Computed values

K2NaInSb2(110) surface (Cmce), K termination above Sb and Na / r2SCAN+rVV10 / outer atoms move out from slab middle (K) -0.08 Å
D019 Fe3Ga(0001) surface, Fe3Ga termination above Fe3Ga / r²SCAN / outer atoms move out from slab middle (Fe) -0.06 Å / outer atoms move out from slab middle (Ga) 0.24 Å
LaTa3O9(100) surface (C2/m), a half layer of O termination above 2 O and Ta / r²SCAN / outer atoms move out from slab middle (O) 0.10 Å
pyrochlore bismuth ruthenate(100) surface, a half layer of Bi2Ru2 termination above O / r²SCAN / outer atoms move out from slab middle (Bi) -0.28 Å / outer atoms move out from slab middle (Ru) -0.48 Å
HfGe (Fm-3m), (111) surface, ending in half a plane of Hf over Ge / r²SCAN / outer atoms move out from slab middle (Hf) -0.60 Å
MgIn (P4/mmm), (101) surface, ending in MgIn over MgIn / r²SCAN / outer atoms move out from slab middle (Mg) 0.01 Å / outer atoms move out from slab middle (In) 0.04 Å
La6P3SeS2(100) surface (C2/m), La2PS termination above La2PSe / r2SCAN+rVV10 / outer atoms move out from slab middle (La) -0.12 Å / outer atoms move out from slab middle (P) 0.04 Å / outer atoms move out from slab middle (S) 0.03 Å
cubic Laves phase ScIr2(100) surface, a half layer of Sc termination above 2 Ir / r²SCAN / outer atoms move out from slab middle (Sc) -0.34 Å
Ca2Cu(001) surface (Pnma), Ca termination above Ca and Cu / r2SCAN+rVV10 / outer atoms move out from slab middle (Ca) -0.02 Å
Bi3AsTe3(001) surface (P21/m), Te termination above BiTe / r2SCAN+rVV10 / outer atoms move out from slab middle (Te) -0.01 Å
RbAg3Te2(111) surface (C2/m), Ag termination above Te / r2SCAN+rVV10 / outer atoms move out from slab middle (Ag) -0.53 Å
elpasolite Cs2NaBiF6(111) surface, a half layer of Na termination above CsF3 / r²SCAN / outer atoms move out from slab middle (Na) -0.29 Å
Ba3(BO3)2 (barium orthoborate) (R-3c), (10-11) face, O termination above BaBO / r²SCAN / outer atoms move out from slab middle (O) -1.72 Å
Si2BAs (I-42d), (101) surface, ending in half a plane of Si over As / r²SCAN / outer atoms move out from slab middle (Si) -0.73 Å
AgIrSbO6 (P-31c), (10-12) surface, ending in 2 O over 2 O and IrSb / r²SCAN / outer atoms move out from slab middle (O) -0.06 Å
LaNi3In6 (Pmmn), (010) surface, ending in half a plane of In over half a plane of In, Ni, LaNiIn2, Ni, 2 In, 2 In and Ni / r²SCAN / outer atoms move out from slab middle (In) -0.19 Å
Y2Co2In(110) surface (Cmmm), Y termination above Co / r²SCAN / outer atoms move out from slab middle (Y) -0.20 Å
MgZnTe2(11-20) surface (R3m), MgZnTe2 termination above MgZnTe2 / r2SCAN+rVV10 / outer atoms move out from slab middle (Mg) -0.40 Å / outer atoms move out from slab middle (Zn) -0.63 Å
WGe2 (I4/mmm), (110) surface, ending in WGe2 over WGe2 / r²SCAN / outer atoms move out from slab middle (W) -0.18 Å / outer atoms move out from slab middle (Ge) 0.11 Å
CaCu2O3(110) surface (Pmmn), a half layer of O termination above Cu, O and Ca / r²SCAN / outer atoms move out from slab middle (O) -0.01 Å
Sr6CaSn(BO3)6(11-20) surface (R-3), O termination above a half layer of Sr and Sr / r²SCAN / outer atoms move out from slab middle (O) -0.04 Å
SrAl4(112) surface (I4/mmm), Al termination above SrAl2 / r²SCAN / outer atoms move out from slab middle (Al) -0.12 Å
MnSb2O6 (manganese antimonate) (P-31m), (10-12) face, O termination above Sb / r2SCAN+U / outer atoms move out from slab middle (O) 0.12 Å
PbTe2 (Pa-3), (100) surface, ending in Te over Pb / r2SCAN+rVV10 / outer atoms move out from slab middle (Te) -0.13 Å